α-quartz SiO2(0001) with a geminal silanol density of 9.7 nm⁻², surface O atom (bonded to Si, and to Hf of the adsorbate; accepting an H bond from O; 0.3 Å above the adsorbate-free surface's top heavy atom) beside reacted Hf(NEtMe)4 (turned into C12H33HfN4 (with H from the slab, on O)), surface concentration Γ = 0.70 nm⁻² | PBEsol ΔSCF on r2SCAN+rVV10 geometries (remark: its lab check passed, but had no case like this; other products may be lower) | binding energy Eb of the oxygen 1s level with respect to the vacuum level of the surface without adsorbates (calibrated to one measured line) 536.21 eV | O 1s core-level shift with respect to the substrate line -1.77 eV
bare amorphous InGaZnO4, surface O atom (bonded to Ga, In and Zn; 2.5 Å below the adsorbate-free surface's top heavy atom) beside reacted ZnMe2 (split into CH3Zn (on O) and CH3 (on In)), coverage 0.86 per nm² | HSE06 ΔSCF on r2SCAN+rVV10 geometries (remark: its lab check passed, but had no case like this; one small patch, and a learned potential made the glass; other products may be lower) | binding energy Eb of the oxygen 1s level with respect to the vacuum level of the surface without adsorbates (calibrated to one measured line) 536.03 eV | O 1s core-level shift with respect to the substrate line -0.02 eV